Calculated properties

With r2SCAN+SOC, we obtain for a (110)-oriented Hf8C2N3 surface (C2/m) (11.0 Å film) (remark: doubtful: it includes the strain energy of another functional's geometry) a surface energy of 2.35 J/m2.
Calculations on a (110)-oriented molybdenum hemicarbide surface (Pnnm) (10.4 Å film) with HISS (remark: doubtful: it includes the strain energy of another functional's geometry) yield a surface energy of 3.04 J/m2.
Calculations on a (001)-oriented RhTi2S4 surface (C2/m) (10.4 Å film) with r2SCAN-L (remark: doubtful: it includes the strain energy of another functional's geometry) yield a surface energy of 1.58 J/m2.
With DFT (PBEsol), we obtain for the (101) surface of ZrCr2Al4 (I4/mmm) (7.9 Å film) a surface energy of 1.80 J/m2.
Calculations on a (11-20)-oriented NiSrSi2 surface (R3m) (9.7 Å film) with HSE06 hybrid DFT (remark: doubtful: it includes the strain energy of another functional's geometry) yield a surface energy of 0.90 J/m2.
Calculations on a (001)-oriented Ni4MgAs2 surface (P4_2/mnm) (3.7 Å film) with HSE06 hybrid DFT (remark: doubtful: it includes the strain energy of another functional's geometry) yield a surface energy of 1.42 J/m2.
Calculations on the (100) surface of Sr2PtZn (P21/m) (11.5 Å film) with N12 (remark: doubtful: it includes the strain energy of another functional's geometry) yield a surface energy of 0.51 J/m2.
With DFT-LDA, we obtain for the (110) surface of Y2PdGa (Fm-3m) (12.4 Å film) a surface energy of 1.16 J/m2.
With SevenNet-0 (machine-learned potential), we obtain for a (110)-oriented Mn3TaTi2 surface (P4/mmm) (6.3 Å film) a surface energy of 2.64 J/m2.
Calculations on a (101)-oriented GaPt3 surface (I4/mcm) (11.2 Å film) with rev-vdW-DF2 (remark: doubtful: it includes the strain energy of another functional's geometry) yield a surface energy of 1.80 J/m2.
Calculations on a (010)-oriented AlAu surface (Pnma) (5.3 Å film) with HSE06 hybrid DFT (remark: doubtful: it includes the strain energy of another functional's geometry) yield a surface energy of 1.11 J/m2.
With DFT-LDA, we obtain for a (11-20)-oriented ordered Sc0.5Al0.5N surface (P3m1) (8.3 Å film) (remark: doubtful: it includes the strain energy of another functional's geometry) a surface energy of 1.74 J/m2.
Calculations on a (100)-oriented AlGa3Zr3 surface (C2/m) (9.7 Å film) with PET-MAD-S 1.6 (machine-learned potential) yield a surface energy of 1.76 J/m2.
With vdW-DF2, we obtain for a (101)-oriented ordered Li2S0.5Se0.5 surface (P4/mmm) (6.7 Å film) (remark: doubtful: it includes the strain energy of another functional's geometry) a surface energy of 0.36 J/m2.
With HSE06 hybrid DFT, we obtain for a (10-11)-oriented discandium carbide surface (R-3m) (14.1 Å film) (remark: doubtful: it includes the strain energy of another functional's geometry) a surface energy of 1.70 J/m2.
With MEAM (force field), we obtain for a (001)-oriented PtV2 surface (Fmmm) (17.6 Å film) a surface energy of 2.41 J/m2.